First-principles data

HSE06+BSE gives MgCN2 (space group R-3m) (+0.75% biaxial strain in the (0001) plane) a binding energy Eb of the lowest-energy direct exciton of 1.350 eV and a refractive index at 589 nm including excitonic effects of 1.922.
r²SCAN predicts that BaIrBr6 (space group R-3m) (remark: doubtful) has a lowest Γ-point phonon frequency excluding acoustic modes (imaginary reported as negative) of -30.11 cm⁻¹.
PET-OMat-S (machine-learned potential) predicts that Co8Al3C (space group P422) has a bulk modulus K of 146 GPa.
r²SCAN gives Ca3SiO (space group Imma) (-3.6% uniaxial strain along [010]) a strain energy of 11.55 meV per atom and a longitudinal stress in uniaxial tension (+) or compression (−) of -5.052 GPa.
r²SCAN predicts that tetragonal rutile tin dioxide (+1.2% uniaxial strain along [001]) has an average Poisson strain of -0.415 %.
PET-MAD-S 1.6+D3(BJ) (machine-learned potential) gives SiSSe (space group Cmmm) a volume of 24.6 A^3/atom.
r²SCAN gives Nb5VMo2 (space group C2) a theoretical band-gap energy of 0.00 eV.
HISS predicts that PbSi2CGe2 (space group P3m1) has a theoretical band-gap energy of 0.00 eV.